Simulation summary

CuAl$_{6}$ [I4/mmm] / PBEsol / density of electronic states g(E) within roughly 0.2 eV on either side of the Fermi level: 0.362 states/eV per atom
CeAu2Ge2 [Fmmm] / SevenNet-l3i5 (machine-learned potential) / cell volume per atom: 21.0 Å^3/atom
Ti$_{2}$Rh$_{2}$ZnCu [C2/m] / PET-OMat-S (machine-learned potential) (remark: doubtful: the cell and its end members may not have kept one structure) / energy of mixing ΔE$_{mix}$ (reference states: TiRhZn and TiRhCu, both in space group Cmcm): -8.259 meV/atom
Y3PtAl3Ge2 [P-62m], neutral Pt interstitial, 27-atom cell / r²SCAN / density of electronic states g(E) within roughly 0.4 eV on either side of the Fermi level: 0.356 states/eV per atom
CsRb3Au4 [R-3m] / r²SCAN / m$_{e}$*: 0.26 m₀
PtSbAs [P21/c] / LDA / density of electronic states g(E) within roughly 0.4 eV on either side of the Fermi level: 0.227 states/eV per atom
Bi$_{4}$CN$_{35}$ [P1] / LDA / largest local spin magnetic moment μ$_{spin}$: 0.311 Bohr magnetons
YRu$_{2}$Ga$_{2}$B [P4/mmm], neutral ruthenium on the gallium site, 24-atom cell, chemical potentials of the pure elements / WC (remark: doubtful: it includes the strain energy of another functional's geometry) / formation energy E$_{f}$: 2.25 eV
HfSi$_{2}$ [P6$_{2}$22] / HSE06 (remark: doubtful: it includes the strain energy of another functional's geometry) / E$_{form}$: -0.50 eV/atom
Po [Pm-3m], (001) surface, 9.9 Å film / PET-MAD-S 1.6 (machine-learned potential) / surface energy σ: 0.11 J m⁻²
PtCuAl4 [C2/m], (001) surface, 21.1 Å film / r²SCAN / surface energy σ: 1.89 J m⁻²
LiCd2GaSe2S2 [Fmm2] / r2SCAN-L / energy of mixing ΔE$_{mix}$ (reference states: LiCd$_{2}$GaS$_{4}$ and LiCd$_{2}$GaSe$_{4}$, both in space group I-42m): 5.852 meV/atom
4Hb-TaS$_{2}$, substitutional platinum on the tantalum site (site 1 of 2), 1 in every 12 substituted / HSE06+D3(BJ) / ΔE$_{sub}$: 3.05 eV
La$_{3}$Bi$_{2}$S [P-3m1], substitutional selenium on the sulfur site, 1 in every 4 substituted / HSE06 / ΔE$_{sub}$: 0.09 eV
NbAuAl [P63/mmc], neutral Au vacancy, 36-atom cell, from the pure elements / vdW-DF-C09 (remark: doubtful: it includes the strain energy of another functional's geometry) / formation energy E$_{f}$: 2.50 eV
HfPdZn$_{2}$ [F-43m], neutral zinc vacancy (next to 4 Pd and 4 Zn), 32-atom cell, chemical potentials of the pure elements / HSE06 (remark: doubtful: it includes the strain energy of another functional's geometry) / formation energy E$_{f}$: 2.44 eV
ZrNbV$_{4}$ [F-43m], substitutional scandium on the zirconium site, 1 in every 4 substituted / PBEsol / ΔE$_{sub}$: 0.75 eV
MnCu2In [Fm-3m], (110) surface, 6.5 Å film / PBEsol / magnetic moment: 0.96 Bohr magnetons per atom
CaNiIn$_{2}$, (001) film, t ≈ 8 Å, outermost In atoms replaced with Al / HSE06 / vacuum work function: 3.97 eV
Au$_{3}$Cu$_{2}$ [I4/mmm] / r²SCAN (remark: doubtful) / density of electronic states g(E) within roughly 0.4 eV on either side of the Fermi level: 0.252 states/eV per atom
Ni$_{2}$AgCu$_{5}$ [Pmm2] / r²SCAN / cell volume per atom: 11.9 Å^3/atom
Hf$_{2}$N$_{2}$Se [Immm] / HSE06 / cell volume per atom: 17.5 Å^3/atom
MgY$_{2}$Sc, (110) film, t ≈ 7 Å, outermost Mg atoms replaced with Al / r²SCAN / vacuum work function: 3.05 eV
ordered Ga$_{0.25}$Al$_{0.75}$N [P-4m2], neutral nitrogen vacancy (next to 2 Al and 2 Ga), 32-atom cell, chemical potentials of the pure elements / TM (remark: doubtful: it includes the strain energy of another functional's geometry) / formation energy E$_{f}$: 4.52 eV